Simulation summary

crystal & symmetry & case & experiment & method & result \\
\hline
Sc6AuZn5 & #65 & - & - & r2SCAN & density 5.90 g/cm³; energy above competing phases 0 meV/atom; cohesive energy 3.40 eV/atom; states at Fermi level 0.67 per eV per atom \\
SnMo31S64 & #187 & - & - & r²SCAN+rVV10 & density 4.89 g/cm³; energy above competing phases 39 meV/atom; cohesive energy 4.96 eV/atom \\
LiGdZn2Ge2 & #194 & - & - & r2SCAN & density 6.83 g/cm³; energy above competing phases 18 meV/atom; cohesive energy 3.22 eV/atom; states at Fermi level 0.19 per eV per atom \\
Sr16Ni15IrO48 & #8 & - & - & r²SCANh & density 5.58 g/cm³; energy above competing phases 18 meV/atom \\
Ti3Co5 & #65 & treated as non-magnetic & - & r2SCAN & density 7.63 g/cm³; cohesive energy 4.90 eV/atom; states at Fermi level 0.723 per eV per atom \\
orthorhombic scandium molybdate & - & - & - & r2SCAN & density 3.06 g/cm³; energy above competing phases -67 meV/atom; cohesive energy 6.14 eV/atom \\
rutile molybdenum dioxide & #136 & - & MoO2 (rutile-type): density = 6.47 g/cm³ & r²SCAN+U+rVV10 & density 6.17 g/cm³; energy above competing phases -99 meV/atom; states at Fermi level 0.10 per eV per atom \\
Sc2Au2Tl & #127 & - & - & r²SCAN+rVV10 & density 11.29 g/cm³; energy above competing phases -25 meV/atom; cohesive energy 4.39 eV/atom; states at Fermi level 0.43 per eV per atom \\
Sc7ZrN8 & P-43m & no spin & - & r2SCAN & density 4.70 g/cm³; cohesive energy 6.69 eV/atom; states at Fermi level 0.103 per eV per atom \\
C4H10ONBr & #14 & - & - & r²SCAN+rVV10 & density 1.83 g/cm³; energy above competing phases 153 meV/atom; cohesive energy 4.05 eV/atom \\
elpasolite-type (NH4)2NaAlF6 & - & - & - & r2SCAN & density 2.27 g/cm³; energy above competing phases -4 meV/atom; cohesive energy 3.97 eV/atom \\
rubidium cadmium chloride & #62 & - & - & r²SCAN+rVV10 & density 3.80 g/cm³; energy above competing phases -26 meV/atom; cohesive energy 3.05 eV/atom \\
Sc3SiN & #127 & - & - & r2SCAN & density 3.60 g/cm³; energy above competing phases 66 meV/atom; cohesive energy 5.55 eV/atom; states at Fermi level 0.60 per eV per atom \\
Cu2NiMn3O8 & #212 & - & - & r2SCAN & density 5.69 g/cm³; energy above competing phases -19 meV/atom; cohesive energy 4.83 eV/atom \\
Sc4SiS2 & #166 & - & - & r²SCAN+rVV10 & density 3.26 g/cm³; energy above competing phases 171 meV/atom; cohesive energy 5.36 eV/atom; states at Fermi level 0.44 per eV per atom \\
KSrNb2O6 & #123 & - & - & r²SCAN+rVV10 & density 5.27 g/cm³; energy above competing phases -18 meV/atom; cohesive energy 6.39 eV/atom; states at Fermi level 0.18 per eV per atom \\
NaV4O9 & #7 & - & - & r²SCAN+U & density 3.67 g/cm³; energy above competing phases 48 meV/atom \\
sodium tantalate & #161 & - & NaTaO3 (perovskite type, Pnma): density = 7.119 g/cm³ (X-ray cell volume) & r2SCAN & density 7.07 g/cm³; energy above competing phases -53 meV/atom; cohesive energy 6.41 eV/atom \\
LiAgI2 & #122 & - & - & r²SCAN+rVV10 & density 4.58 g/cm³; energy above competing phases 13 meV/atom; cohesive energy 2.71 eV/atom \\
Ga2VO4 & #74 & - & - & r2SCAN & density 5.80 g/cm³; energy above competing phases 73 meV/atom; cohesive energy 5.24 eV/atom; states at Fermi level 0.11 per eV per atom \\
FeRh4Ge2 & #139 & - & - & r2SCAN & density 10.56 g/cm³; energy above competing phases 148 meV/atom; cohesive energy 5.20 eV/atom; states at Fermi level 0.49 per eV per atom \\
W11Al4 & P-1 & - & - & r2SCAN & density 15.12 g/cm³; energy above competing phases 121 meV/atom; cohesive energy 6.77 eV/atom; states at Fermi level 0.51 per eV per atom \\
hafnium indium carbide MAX phase & - & - & density = 11.57 g/cm³ (theoretical density from lattice parameters) & r2SCAN & density 11.42 g/cm³; energy above competing phases -36 meV/atom; cohesive energy 6.50 eV/atom; states at Fermi level 0.23 per eV per atom \\
CrTiSe4 & #10 & - & - & r2SCAN & density 5.22 g/cm³; energy above competing phases 30 meV/atom; cohesive energy 4.01 eV/atom; states at Fermi level 0.39 per eV per atom \\
Ag2InGaTe2Se2 & C2 & - & - & r²SCAN+rVV10 & density 5.86 g/cm³; energy above competing phases 24 meV/atom; cohesive energy 3.20 eV/atom \\
Ti4Rh4InSb3 & P-43m & - & - & r2SCAN & density 7.83 g/cm³; energy above competing phases 85 meV/atom; cohesive energy 4.99 eV/atom; states at Fermi level 0.33 per eV per atom \\
Ti7VSi8O28 & #5 & - & - & r²SCAN+U & density 3.63 g/cm³; energy above competing phases 15 meV/atom \\
La5Pb3 & #193 & - & - & r2SCAN & density 7.68 g/cm³; energy above competing phases 0 meV/atom; cohesive energy 4.26 eV/atom; states at Fermi level 0.51 per eV per atom \\
CdZn3O4 & Pmn21 & - & - & r2SCAN & density 6.03 g/cm³; energy above competing phases 24 meV/atom; cohesive energy 3.60 eV/atom \\
CuGe53 & #216 & - & - & r2SCAN & density 5.29 g/cm³; energy above competing phases 26 meV/atom; cohesive energy 3.85 eV/atom; states at Fermi level 0.09 per eV per atom \\
CaLaMgTaO6 & #4 & treated as non-magnetic & - & r²SCAN+rVV10 & density 6.53 g/cm³; cohesive energy 6.83 eV/atom \\
YIn17Al6O36 & #1 & - & - & r2SCAN & density 6.47 g/cm³; energy above competing phases 35 meV/atom; cohesive energy 5.07 eV/atom \\